DFT results

[r2SCAN meta-GGA] CsNaNbF6 (space group P-31c): average net Bader charge per Cs atom = 0.96 e, average net Bader charge per Na atom = 0.91 e, average net Bader charge per Nb atom = 2.71 e, average net Bader charge per F atom = -0.76 e
[r2SCAN+rVV10] Br2Rb5Te2 (space group #64): enthalpy of formation = -1.47 eV/atom
[r2SCAN meta-GGA] Ir2Ge5 (iridium germanide) (space group #15): free-carrier plasma frequency = 3.83 eV, square root of the mean-square Fermi velocity = 5.44 ×10⁵ m/s, λ × ρ0 = 20.6 ×10⁻¹⁶ Ω m², lowest plasma frequency ωp = 2.90 eV, maximum Drude plasma frequency = 4.49 eV, ρλ product along the best axis = 15.9 ×10⁻¹⁶ Ω m²
[r2SCAN meta-GGA] Sc4Ni2RuIn intermetallic (space group #166): Sc 3d orbital occupancy per atom = 1.9, occupied Sc 3d band center relative to the Fermi level = -1.99 eV, Ni 3d orbital occupancy per atom = 8.8, occupied Ni 3d band center relative to the Fermi level = -1.98 eV, Ru 4d orbital occupancy per atom = 7.6, occupied Ru 4d band center relative to the Fermi level = -2.22 eV
[r2SCAN meta-GGA] YPd2Al9 intermetallic (space group #141): enthalpy of formation = -0.44 eV/atom
[r2SCAN+U] inverse spinel cobalt gallate (space group #74): linear pressure coefficient of Eg = 20.5 meV/GPa, calculated dE_g/d ln V = -4.20 eV, calculated derivative of the smallest direct gap with respect to ln V = -4.20 eV, logarithmic volume derivative of the magnetic moment = 0.07, bulk modulus of elasticity = 205 GPa
[r2SCAN+rVV10] C12H9Cl2N5OZn2 (space group #15): incompressibility = 22 GPa
[r2SCAN meta-GGA] SrRh2SnSb (strontium rhodium tin antimonide) (space group #129): (ρλ)_max (worst transport axis) = 25.4 ×10⁻¹⁶ Ω m²
[r2SCAN+rVV10] Ba2PrPaS6 (barium praseodymium protactinium sulfide) (space group #14): hole effective mass at 13° from the normal to the bc plane = 3.0 m_e, b-axis hole effective mass = 3.6 m_e, hole effective mass at 13° from the c axis = 4.7 m_e
[r2SCAN meta-GGA] AsCa2Ge3Pt4 (space group #115): shortest Pt–Ge bond length = 2.45 Å, shortest Pt–As bond length = 2.52 Å, shortest Ca–Ge bond length = 3.28 Å
[r2SCAN meta-GGA] RuPt4 intermetallic (space group #166): free-carrier plasma frequency = 7.00 eV, square root of the mean-square Fermi velocity = 4.48 ×10⁵ m/s, λ × ρ0 = 5.35 ×10⁻¹⁶ Ω m², lowest plasma frequency ωp = 5.48 eV, maximum Drude plasma frequency = 7.65 eV, ρλ product along the best axis = 4.54 ×10⁻¹⁶ Ω m²
[r2SCAN shifted to the HSE06 gap] Ba2GeMg2Si (space group #187): refractive index extrapolated to infinite wavelength = 4.19, high-frequency dielectric constant ε∞ = 17.6, refractive index n (λ = 589 nm) = 3.18, optical anisotropy Δn in the long-wavelength limit = 0.027, birefringence (λ = 589 nm) = 0.311, direct absorption edge (α = 1 μm⁻¹) = 0.51 eV
[r2SCAN meta-GGA] Na2Hf(BO3)2 (space group R-3): valence-band separation Ev1 − Ev2 = 0.13 eV
[r2SCAN meta-GGA] Sc3Fe (space group Cmcm): logarithmic volume derivative of the magnetic moment = 1.23, bulk modulus of elasticity = 60.8 GPa
[r2SCAN meta-GGA] Zr2Ni3IrSi4 (zirconium nickel iridium silicide) (space group #115): total magnetic moment per atom = 0.00 μB/atom
[HSE06 hybrid DFT] NbBr3 (space group P-1): calculated minimum direct band gap = 1.12 eV, calculated SOC-corrected band gap = 1.13 eV